Crystal  Space group  Theory  Shear modulus [GPa]  Young modulus [GPa]  Transverse contraction ratio  Density ρ [g/cm³]  Hydrostatic bulk modulus [GPa]  Elastic anisotropy (universal index)
Mo6Cr7  R-3m  DFT (r2SCAN)  77.5  212  0.37  8.91  272  0.51